Computed values

amorphous InGaZnO4 of low density (4.75 g/cm³), O atom (bonded to 2 In and 1 Ga; 2.57 Å from the defect) at an O vacancy holding one H (charge -1; as H on metal; the missing O was bonded to 2 In and 1 Ga; nearest metals Ga at 1.7 Å, In at 2.6 Å, Ga at 3.2 Å, Zn at 3.3 Å and In at 3.5 Å) | HSE06 on r2SCAN geometries (remark: such values missed their lab check; a learned potential made the glass; it may ionize in a larger cell; metals trap two of the electrons, and in HSE06 such forms are almost never as stable as charge +1) | ¹⁷O quadrupolar coupling constant C_Q 5.41 MHz